## Ba3SrRu2O9 [C2/c], (011) surface
r²SCAN+rVV10 results
specific surface energy: 1.19 J m-2

## HfBaN2 [P4/nmm]
r²SCAN, of the electrons alone, at long wavelengths results
refractive index (RI): 2.547
birefringence: 0.026

## W17ZrSe36 [P-6m2]
HSE results
calculated E_gap: 0.00 eV

## BeCdSe2 [I-42d]
r²SCAN+rVV10 results
crystallographic density Dx: 5.30 g/cc
E_hull (compound itself excluded from the hull): 23 meV atom⁻¹
atomisation energy per atom: 3.47 eV/atom

## AlWSi(2-1-11) slab [P3212]
LDA results
specific surface energy: 2.38 J m-2

## PbC2O4 [P-1]
r²SCAN+rVV10 results
shear elastic modulus: 15 GPa
Young modulus: 39 GPa

## SbSiTe3 [R-3]
the single-layer tool (HSE06, on r²SCAN+rVV10's structure) results
HSE06 band gap of the free-standing monolayer: 1.57 eV

## GaRh3Y2 [R-3m]
r²SCAN results
K0: 141 GPa